Simulation summary

Calculations on a Hf atom (bonded to 6 O at 1.95 to 2.20 Å; bonded to the added O; 3.9 Å into the amorphous HfO2 from the electrode's outer plane) at interstitial O (4.3 Å into the amorphous HfO2 from the electrode's outer plane) in a stack of amorphous HfO₂ film with TiN(001) top and bottom electrodes and 5.2 × 10¹⁴ cm⁻² of extra oxygen with r2SCAN ΔSCF (remark: atoms' shifts narrowly missed their lab check; one small model of the interface; the stack has a lower, rebuilt form; includes a wider rearrangement of the stack; atoms move off their sites; the oxide's binding energies are probably too high) yield an offset of the solid's Fermi-referenced Hf 4f binding energy from the vacuum-referenced Hf 4f ionization energy of gaseous HfF₄ of -9.05 eV. With r2SCAN ΔSCF, we obtain for a Hf atom (bonded to 7 O at 2.06 to 2.76 Å; 4.0 Å into the amorphous HfO2 from the electrode's outer plane) in a stack of metal-insulator-metal structure with Pt(111) electrodes and an amorphous HfO₂ dielectric (remark: atoms' shifts narrowly missed their lab check; one small model of the interface; the stack has a lower, rebuilt form; the oxide's binding energies are probably too high) an offset of the solid's Fermi-referenced Hf 4f binding energy from the vacuum-referenced Hf 4f ionization energy of gaseous HfF₄ of -9.29 eV.